{"formula": "cubic ScNi3H", "sg": "#221", "xc": "r2SCAN+rVV10", "D_calc [g/cm^3]": 7.27, "E_hull (compound itself excluded from the hull) [meV per atom]": 39, "cohesive energy of the solid [eV/atom]": 4.61, "total density of states (TDOS) at E_F [per eV per atom]": 0.09}
{"formula": "tetragonal KLiO", "sg": "#129", "xc": "r2SCAN", "D_calc [g/cm^3]": 2.65, "cohesive energy of the solid [eV/atom]": 3.31}
{"formula": "orthorhombic Cs3YAs2", "sg": "#72", "xc": "r2SCAN+rVV10", "D_calc [g/cm^3]": 4.18, "E_hull (compound itself excluded from the hull) [meV per atom]": 21, "cohesive energy of the solid [eV/atom]": 3.03}
{"formula": "chalcopyrite copper aluminum sulfide", "experiment": "density = 3.47 g/cm³ (chalcopyrite)", "xc": "r2SCAN", "D_calc [g/cm^3]": 3.50, "E_hull (compound itself excluded from the hull) [meV per atom]": -80, "cohesive energy of the solid [eV/atom]": 4.32}
{"formula": "trigonal Ir3PtB", "sg": "#164", "xc": "r2SCAN", "D_calc [g/cm^3]": 20.00, "cohesive energy of the solid [eV/atom]": 6.70, "total density of states (TDOS) at E_F [per eV per atom]": 1.113}
{"formula": "Tl2SrXeS2", "sg": "P-3m1", "xc": "rev-vdW-DF2", "D_calc [g/cm^3]": 5.49, "E_hull (compound itself excluded from the hull) [meV per atom]": 9}
{"formula": "rosiaite (lead metaantimonate)", "xc": "r2SCAN", "D_calc [g/cm^3]": 6.85, "E_hull (compound itself excluded from the hull) [meV per atom]": -82, "cohesive energy of the solid [eV/atom]": 4.32}
{"formula": "Ni4Bi3Sb", "sg": "Pmm2", "xc": "r2SCAN", "D_calc [g/cm^3]": 10.90, "E_hull (compound itself excluded from the hull) [meV per atom]": 24, "cohesive energy of the solid [eV/atom]": 3.54, "total density of states (TDOS) at E_F [per eV per atom]": 0.57}